cubic K3Sb (Fm-3m), with the lattice vectors of K3Bi by DFT-HSE06 => calculated E_g 1.3 eV; vs experimental value: K3Sb (cubic, Fm-3m): band gap 1.4 eV (p-type photocathode)
TaMn2 (P63/mmc) by DFT-PBEsol => calculated E_g 0.0 eV
KLaSn2O6 (P4/mmm), +2.4% biaxial strain in the (001) plane by DFT-PBEsol => calculated E_g 1.2 eV
SrMg2 (Fd-3m) by optB88-vdW => calculated E_g 0.0 eV
InGaAlP3 (P63mc) by DFT-HSE06 => calculated E_g 1.8 eV
Ga4AlP2As3 (I-4m2) by HSEsol => calculated E_g 2.0 eV
YAuO3 (R32), with the lattice vectors of YInO3 by DFT-PBE => calculated E_g 0.0 eV
YSc3Al3N7 (R3m), (0001) biaxial strain, ε = +3.6% by SCAN => calculated E_g 0.7 eV
CrAlO2Cl2 (Pmm2) by DFT-HSE06 => calculated E_g 3.6 eV
BaAl2SnO6 (I-42m) by WC => calculated E_g 0.9 eV
Sc2InGaO6 (R3), R3 order with 100% unlike pairs by PBE0 => calculated E_g 5.3 eV
Mg3GeO4 (Cm), +3% biaxial strain in (010), no Poisson relaxation by DFT (LDA) => calculated E_g 1.7 eV